Computed values

According to r2SCAN on r2SCAN+rVV10 geometries, a surface O atom (bonded to Ge, and to B of the adsorbate; level with the adsorbate-free surface's top heavy atom) beside the adsorbed product of the step O-H* + BCl3 → O-BCl2* + HCl on OH/H-terminated Ge(100)-(2×1) (one of each per dimer, all OH on the same side of the dimer row) (adsorption density 0.78 nm⁻²) (remark: the product may have lower forms) has a ground-state partial charge on O from Bader analysis of -1.45 e and an atoms-in-molecules (AIM) charge on O with the core vacancy present and its charge counted of -0.87 e.

At the HSE06 on r2SCAN geometries level, an O atom (bonded to 2 In, 1 Ga and 1 Zn; 2.59 Å from the defect) at an O vacancy (charge 0; the missing O was bonded to 1 In, 1 Ga and 2 Zn; nearest metals Ga at 1.7 Å, In at 1.8 Å, Zn at 1.9 Å, Zn at 2.8 Å and Zn at 2.9 Å) in amorphous In-Ga-Zn-O (In:Ga:Zn = 5:1:6) (remark: such values missed their lab check; a learned potential made the glass) shows an electric quadrupole coupling constant C_Q of the O-17 nucleus of -1.98 MHz.

At the rev-vdW-DF2 level, a 4-layer stack of BN in Ab Ca Ab Ba stacking (stacking sequence read from the bottom up, capital letters denote anions) (remark: not checked against measurements) shows a V_2 − V_1 (mean electrostatic potential at each layer's atoms, layers numbered from the bottom) of -103.0 mV, a V_3 − V_2 (mean electrostatic potential at each layer's atoms, layers numbered from the bottom) of 134.0 mV and a V_4 − V_3 (mean electrostatic potential at each layer's atoms, layers numbered from the bottom) of -24.1 mV.

At the scalar-relativistic r2SCAN level, a two-atom system of uncharged Cs and Au in free space (lowest-lying state found, unrestricted orbitals) shows a net number of unpaired electrons at 0.4 Å of 4, a net number of unpaired electrons at 0.45 Å of 4, a net number of unpaired electrons at 0.5 Å of 2, a net number of unpaired electrons at 0.6 Å of 4, a net number of unpaired electrons at 0.7 Å of 4 and a net number of unpaired electrons at 0.8 Å of 4.

At the r2SCAN+rVV10 level, SiF4 on fluorinated m-HfO2(-111), surface F density 18.3 × 10¹⁴ cm⁻² (associative (non-dissociative) adsorption at 0.76 nm⁻²) (remark: the surface is metastable, as it has a lower form) shows a surface deformation energy of 0.10 eV, an E(adsorbate in adsorbed geometry) − E(relaxed free adsorbate) of 0.03 eV, an interaction energy of adsorbate and substrate frozen in their adsorbed geometries of -0.60 eV, a non-local van der Waals contribution to the adsorption energy of -0.26 eV, a change in zero-point energy upon adsorption of 0.02 eV and a harmonic wavenumber of the highest-frequency adsorbate mode of 1051 cm⁻¹.

According to DFT (r2SCAN), an O atom (bonded to 3 In; to 4 In without the defect; 3.76 Å from the defect) at interstitial H (charge +1; as a hydroxyl; nearest metals In at 2.6 Å, In at 2.6 Å, In at 2.7 Å, In at 3.1 Å and In at 3.3 Å) in In2O3 in the amorphous state (remark: not checked against measurements; a learned potential made the glass; without the cell's charged background, about 0.2 eV higher per unit of positive charge; with the core hole its sign may differ) has an initial-state O 1s core-level shift (CLS) from the mean O binding energy in the defect-free film of -0.20 eV and an initial-state O 1s core-level binding energy shift relative to the same atom in the defect-free structure of -0.30 eV.

According to ωB97M-V//PBE0-D3(BJ), the gas-phase reaction Ti(CH2tBu)(NMe2)3 → Ti(NMe2)3 + CH2tBu has a bond dissociation energy at 298 K (as an enthalpy) of 250.0 kJ/mol, a ΔG (298 K, 1 bar) of 188 kJ/mol, a ΔG (500 K, 1 bar) of 145 kJ/mol and a ΔG (700 K, 1 bar) of 103 kJ/mol.

According to transition-state theory on ωB97M-V//r2SCAN+rVV10 with a CCSD(T) cluster correction, the reaction Si2H6(g) → SiH3* + SiH3* (dissociative adsorption; SiH3 goes to the Si atom and SiH3 to the C atom) at the two atoms of one dimer (bare Si and bare C) on Si(001)-(2×1):H surface, apart from the reacting sites (surface cell area 2.36 nm²) (remark: r2SCAN+rVV10 missed its lab check on barriers) has a log₁₀ of the rate of crossing the barrier from the gas, per free site, in s⁻¹, at p = 1 Torr and T = 400 °C of 0.3, a log₁₀ of the rate of crossing the barrier from the gas, per free site, in s⁻¹, at p = 1 Torr and T = 600 °C of 0.6, a log₁₀ of the rate of crossing the barrier from the gas, per free site, in s⁻¹, at p = 1 Torr and T = 800 °C of 0.9, a log₁₀ of the rate of crossing the barrier from the gas, per free site, in s⁻¹, at p = 1 Torr and T = 1000 °C of 1.1, a log₁₀ of the first-order rate constant for reaction from the adsorbed state, in s⁻¹, at 400 °C of 7.0 and a log₁₀ of the first-order rate constant for reaction from the adsorbed state, in s⁻¹, at 600 °C of 8.1.

According to rev-vdW-DF2//r2SCAN+rVV10, the etch step *AlF2 + *F → AlF3(g) (the Al is an adatom, and takes F from the terrace) on Al(111) + 0.9 F nm⁻² (terrace) (surface unit cell of 1.10 nm²) (remark: not checked against measurements) has a ΔE_rxn including desorption of the products of 0.68 eV, a reaction energy to the adsorbed products, before desorption of -0.72 eV and a reaction energy of the product desorption step of 1.40 eV.

According to HISS, O vacancy with 2 added H atoms near the amorphous HfO2/amorphous In2O3 interface (in the amorphous In2O3, 6.5 Å away from interface 1) (remark: one site in one model; a lower structure may be missing; the passivant doesn't stay bonded at the defect; a nearby site is lower; a lower state of another sort isn't counted; includes a wider rearrangement of the stack; an unsure charge correction; not checked against measurements) has a passivation energy with respect to molecular H2 for E_F at midgap of amorphous In2O3 (exothermic < 0) of -5.68 eV.

According to HSE06 ΔSCF on r2SCAN geometries, a Zn atom (neighbours O at 1.92, 1.98 and 2.00 Å; H at 1.70 Å; nearest metal Zn at 2.82 Å; 1.7 Å from the defect) at interstitial H (charge -1; as H on metal; nearest metals Zn at 1.7 Å, In at 1.8 Å, Ga at 2.5 Å, Zn at 3.3 Å and Zn at 3.3 Å) in amorphous phase of InGaZnO4 (270 K/ps quench) (remark: not checked against measurements; a learned potential made the glass; usually not the lowest form at this charge; without the cell's charged background, about 0.2 eV higher per unit of positive charge) has a core-electron binding energy shift ΔCEBE of Zn 2p from the Zn mean in the defect-free film of 0.23 eV.

According to harmonic transition-state theory on r2SCAN+rVV10//rev-vdW-DF2, CH3C(N)NC(CH2)CH2* dissociation into CH2C(CH2)N* and CH3CN* on Cu(111) (remark: the same calculation in rev-vdW-DF2 missed its lab check on barriers) has a log10 of the forward rate coefficient in s⁻¹ at 200 °C of 0.7, a log10 of the forward rate coefficient in s⁻¹ at 300 °C of 2.9, a log10 of the forward rate coefficient in s⁻¹ at 400 °C of 4.5 and a 300 °C reverse rate constant per site at unit coverages, log10(k/s⁻¹) of 8.9.

According to ωB97M-V//ωB97X-D3(BJ), gaseous AlF2 (name: aluminium difluoride) has an aluminum 3s content of the orbital vacated by vertical electron removal of 62 %, an aluminum 3p content of the orbital vacated by vertical electron removal of 16 %, a fluorine 2p content of the orbital vacated by vertical electron removal of 14 %, a hole-orbital weight outside the occupied free-atom shells (vertical ionization) of 6 % and a root-mean-square (RMS) radius of the orbital from which the electron is removed in vertical ionization of 1.5 angstrom.

At the rev-vdW-DF2 level, Rh(CH2CHCH2)(CO)2 adsorbed on Al/Rh-terminated RhAl(110) shows a change in zero-point energy upon adsorption of 0.01 eV, a q_ads (Bader) of -0.63 e, a change in work function due to adsorption of one adsorbate per 1.01 nm² of -0.42 eV and a highest adsorbate normal-mode frequency (harmonic approximation) of 3118 cm⁻¹.

At the HSE06 (partly with r2SCAN force constants) + T-matrix and Boltzmann transport level, substitutional F in C (space group Fd-3m, no. 227) (neutral charge state with 1 unpaired electron) (remark: the same calculation in r2SCAN missed its lab check; leaves out scattering by the defect's spin or reorientation; from a small supercell, whose images affect the defect strongly) shows a phonon thermal conductivity at room temperature and a defect density of 1 × 10¹⁷ cm⁻³ of 2600 W/mK, a lattice thermal conductivity κ_L (300 K, 1e18 defects/cm³) of 2440 W/mK, a lattice thermal conductivity at room temperature for a defect concentration of 1 × 10¹⁹ cm⁻³ of 1710 W/mK, a phononic thermal conductivity at room temperature with 1 × 10²⁰ defects per cubic centimeter of 723 W/mK and a lattice thermal conductivity at room temperature for a defect concentration of 1 × 10²¹ cm⁻³ of 264 W/mK.

At the harmonic transition-state theory on optB88-vdW//rev-vdW-DF2 level, the formation of adsorbed 1,5-cyclooctadiene and H* from cyclo[CH2CH2CH2CHCH2CH2CHCH]* on Rh(111) (cod: 1,5-cyclooctadiene) (remark: the same calculation in rev-vdW-DF2 missed its lab check on barriers) shows a log10 of the forward rate coefficient in s⁻¹ at 200 °C of 7.9, a log10 of the forward rate coefficient in s⁻¹ at 300 °C of 8.8, a log10 of the forward rate coefficient in s⁻¹ at 400 °C of 9.5 and a 300 °C reverse rate constant per site at unit coverages, log10(k/s⁻¹) of 6.0.

According to hybrid DFT (HSE06), substitutional S next to a C interstitial defect in diamond cubic Si (space group Fd-3m, no. 227) (net spin moment: 1 μB for charge +1, 0 μB for charge 0) (remark: the same atoms are lower as another defect; such energies were too low in their lab check) has a vertical luminescence energy for conduction-band electron capture, initial defect charge +1 of 0.86 eV, a vertical photoionization energy for electron emission from charge state 0 of 1.08 eV, a vertical emission energy for recombination of a valence band hole with the defect in charge state 0 of 0.06 eV and an E_opt (vertical), hole photoionization to the valence band from charge +1 of 0.28 eV.

According to PBEsol with a finer k-mesh on r2SCAN+rVV10 geometries, a wurtzite Zn0.67Mg0.33O(0001) film sandwiched between Ta-terminated TaN(111) electrodes under short-circuit conditions (8 cation layers thick, ordered alloy with zigzag minority-cation chains, rock-salt TaN strained to match the film, single domain) (remark: the same calculation in r2SCAN+rVV10 missed its lab check; an interface reacted; carriers spilled into the film in r2SCAN+rVV10, so barriers and fields reflect a pinned band edge, not the interface; includes any change in the interface's bonding) has a Φ_n(P away from electrode) − Φ_n(P toward electrode) of 0.42 eV.

According to r2SCAN on PBEsol geometries, Si randomly substituted for V in VSi2 (space group P6_222, no. 180) (V-site fraction 17%, overall site fraction 5.8/100) has a DOS at E_F of 0.42 states/(eV atom).

At the harmonic transition-state theory on r2SCAN+rVV10//rev-vdW-DF2 level, hydrogen loss from adsorbed NH3 (NH3* → NH2* + H*) on the Ir(111) slab carrying 1.2 preadsorbed C5H4Me groups per nm² (1.61 nm² surface supercell) (remark: the same calculation in rev-vdW-DF2 missed its lab check on clean surfaces' barriers; any barrier to entering the layer is left out) shows a log10 of the probability of reaction per impinging gas molecule at 300 °C, provided the layer does not block it of -2.8.

According to HSE06 on r2SCAN geometries, an H atom (neighbours Zn at 1.64 Å (which has 3 O), In at 2.10 Å (4 O); nearest O at 2.50 and 2.54 Å) with the most spin in its sphere at an O vacancy holding two H (charge +1; as two H on metals; the missing O was bonded to 1 In and 3 Zn; nearest metals Zn at 1.7 Å, In at 1.9 Å, Zn at 2.2 Å, Zn at 2.7 Å and In at 3.2 Å) in amorphous In-Zn oxide (In:Zn = 1:2) (remark: a learned potential made the glass; this form is never the stable one in HSE06) has a N_s↑ − N_s↓ in the atom's PAW sphere of 0.162 electrons.

At the harmonic transition-state theory on r2SCAN+rVV10//rev-vdW-DF2 level, the reaction HBr* → Br* + H* on Al-terminated Al3Ti(110) (remark: the same calculation in rev-vdW-DF2 missed its lab check on barriers) shows a log10 of the forward rate coefficient in s⁻¹ at 200 °C of 11.9, a log10 of the forward rate coefficient in s⁻¹ at 300 °C of 12.0, a log10 of the forward rate coefficient in s⁻¹ at 400 °C of 12.0, a 300 °C reverse rate constant per site at unit coverages, log10(k/s⁻¹) of -0.2 and a reactive sticking coefficient at 300 °C (log10) of -0.4.

At the transition-state theory with Eckart tunneling on ωB97M-V//ωB97X-D3(BJ) level, the gas-phase reaction MoO2Br2 + SiH3NHSiH3 → MoO(N(SiH3)2)(OH)Br2 (second reactant: a molecular model of an imide bridge; surface modeled: silicon nitride) (remark: not checked against measurements) shows a common logarithm of the limiting high-pressure reaction probability per collision at 100 °C of -20.8, a common logarithm of the limiting high-pressure reaction probability per collision at 200 °C of -17.9, a common logarithm of the limiting high-pressure reaction probability per collision at 300 °C of -15.9 and a common logarithm of the limiting high-pressure reaction probability per collision at 400 °C of -14.5.

At the r2SCAN+rVV10 on rev-vdW-DF2 geometries level, Na adatom on free-standing 1L 1H-TaS2 with one top-face S atom exchanged for O (remark: not checked against measurements; noisy, as this method makes the sheet falsely magnetic) shows a penetration barrier from above, relative to the landing site of 5.29 eV and a through-layer migration barrier for an atom landing on the lower face, relative to its landing site of 5.15 eV.